First-principles data

Task: estimate the DFT (PBEsol) result for the neutral point defect Vac_C (3-fold site) in Hf6C5 (space group R-3m) (supercell size: 33 atoms).
Answer: density of states within about 0.4 eV of the Fermi energy 0.460 states/eV per atom

Task: estimate the SG4 result for the neutral point defect Vac_Nb (site 2 of 7) in TaNb7As2P6 (space group Cm) (supercell size: 32 atoms).
Answer: density of states within about 0.4 eV of the Fermi energy 0.461 states/eV per atom